DFT results

interstitial O atom close to the interface of amorphous HfO2 with single-layer WSe2, 6.8 Å into the amorphous HfO2 from interface 2, bonded to 2 Hf + 1 O at charge 0, bonded to 3 Hf at charge -2, Fermi level at the VBM of monolayer WSe2, against O2 molecules by HSE06+D3(BJ) (remark: one site in one model; its depth differs with its charge; not checked against measurements) -> defect formation energy in charge state -2 0.21 eV
cyclo[CH(SiI)CHCHCHCH]* → cyclo[CH(Si)CHCHCHCH]* + I* on the Ni/Si-terminated NiSi(010) surface (axes b < a < c) by harmonic transition-state theory on rev-vdW-DF2 (remark: this method missed its lab check on barriers; the saddle has no imaginary mode on a rigid slab) -> log10 of the forward rate coefficient in s⁻¹ at 200 °C 10.0, log10 of the forward rate coefficient in s⁻¹ at 300 °C 10.5, log10 of the forward rate coefficient in s⁻¹ at 400 °C 10.8, log10 of the reverse rate constant in s⁻¹ at 300 °C, per site at unit coverages 9.3